{"compound": "Cu3PdLa2As4", "space_group": "P-4m2", "system": "substitutional Ba impurity at the La site, 1/8 substitution", "method": "r2SCAN+SOC", "D(E) averaged from about 0.4 eV below to about 0.4 eV above EF [states/eV per atom]": 0.329}
{"compound": "Al5Ni2PtCo2", "space_group": "P4/mmm", "system": "(110) surface, 6.0 Å slab", "method": "PBEsol", "D(E) averaged from about 0.2 eV below to about 0.2 eV above EF [states/eV per atom]": 0.697}
{"compound": "InTi2Hf3", "space_group": "Cmmm", "system": "(010) surface, 13.2 Å slab", "method": "LDA", "remark": "doubtful: it includes the strain energy of another functional's geometry", "E_surf [J/m^2]": 2.37}
{"compound": "CuNi2Te2S4", "space_group": "Cm", "method": "r2SCAN+rVV10", "remark": "doubtful: it includes the strain energy of another functional's geometry", "ΔH_mix relative to Ni2CuTe6 (C2/m) and Ni2CuS6 (C2/m) [meV per atom]": 38.11}
{"compound": "Pt2SnO6", "system": "neutral vacancy on the Pt sublattice in a sheet, supercell of 27 atoms", "method": "GAM", "remark": "doubtful", "work function φ [eV]": 7.50}
{"compound": "Ta2NbCr5N4", "space_group": "P4mm", "system": "neutral Cr vacancy (site 3 of 5), 48-atom cell", "method": "PBEsol+DMFT", "maximum long-time d-shell magnetic moment in the paramagnetic phase [μ_B]": 2.727, "maximum equal-time d-shell moment [μ_B]": 3.090}
{"compound": "PtRuHfSi2", "space_group": "I-4m2", "system": "(100) surface, 7.9 Å slab", "method": "r2SCAN", "work function φ [eV]": 4.73}
{"compound": "Zr2Hf3Se6Te4", "space_group": "P3m1", "system": "substitutional Ta impurity at the Zr site (site 1 of 2), 1/6 substitution", "method": "rVV10", "D(E) averaged from about 0.4 eV below to about 0.4 eV above EF [states/eV per atom]": 0.303}
{"compound": "beta-BiCsS2", "system": "neutral vacancy on the Cs sublattice, supercell of 32 atoms", "method": "DD-PBE0", "calculated largest energy gap near the Fermi level [eV]": 1.564, "calculated energy gap between occupied and unoccupied states [eV]": 0.719, "total spin magnetic moment of the cell [μ_B]": 1, "largest local magnetic moment (spin contribution) [μ_B]": 0.165, "observed": "undoped BiCsS2 (β, CsSbS2 type, P21/c): band gap = 1.43 eV"}
{"compound": "In2RhMg", "space_group": "Cmcm", "system": "(001) surface, 4.2 Å slab", "method": "HSE06", "work function φ [eV]": 3.45}
{"compound": "ZnCaSi", "space_group": "P63/mmc", "system": "(11-20) surface, 10.4 Å slab", "method": "PBEsol", "conduction band minimum below the vacuum level [eV]": 3.85}
{"compound": "Be3Nb", "space_group": "R-3m", "method": "LDA", "D(E) averaged from about 0.4 eV below to about 0.4 eV above EF [states/eV per atom]": 0.336}
{"compound": "InCdRbCl6", "space_group": "P312", "method": "PBEsol", "volume [Å³/atom]": 31.0}
{"compound": "Sc3InN4", "space_group": "Pmmn", "system": "(100) surface, 8.0 Å film", "method": "HSE12", "remark": "doubtful: it includes the strain energy of another functional's geometry", "E_surf [J/m^2]": 2.83}
{"compound": "HfTiZnGa", "space_group": "I-4m2", "system": "neutral Hf vacancy, 32-atom cell, from the pure elements", "method": "r2SCAN+D3(BJ)+SOC", "formation enthalpy [eV]": 1.89}
{"compound": "NiPt6W", "space_group": "P4/mmm", "method": "r2SCAN", "remark": "doubtful", "total magnetic moment per atom [μB/atom]": 0.17}